formula & case & theory & remark & defect-induced shift of the same atom's O K-edge onset [eV] & O K-edge NEXAFS centroid shift referenced to the same atom without the defect [eV] \\
\hline
amorphous InGaZnO4 of low density (4.75 g/cm³) & O atom (of a hydroxyl; neighbours Zn at 2.21 Å (which has 4 O), In at 2.26 Å (6 O), In at 2.43 Å (6 O); H at 0.973 Å; 0.97 Å from the defect) at interstitial H (charge +1; as a hydroxyl; nearest metals Zn at 2.6 Å, In at 2.6 Å, In at 2.7 Å, Ga at 3.3 Å and Ga at 3.6 Å) & r2SCAN with half a core hole & such values missed their lab check; a learned potential made the glass; includes a lasting rearrangement of the glass & 2.60 & 1.14 \\